| formula | space group | case | theory | result |
|---|---|---|---|---|
| CoCl2(10-14) with one added CoCl2 unit | - | added Co atom (originally bonded to 4 Cl) carrying 2 NMe3, 1.49 nm² cell | r²SCAN+rVV10 | Bader charge of the Co atom 1.17 e; total Bader charge of the ligands 0.27 e; outward displacement of the Co atom 1.64 Å; length of the Co atom's shortest bond to the surface 2.23 Å; number of the Co atom's remaining bonds to the surface 2 |
| cristobalite-like germanium diselenide | I-42d, No. 122 | point defect Co$_{Ge}$ | r²SCAN+rVV10 | Bader charge of the Co atom (defect charge -2) 0.75 e |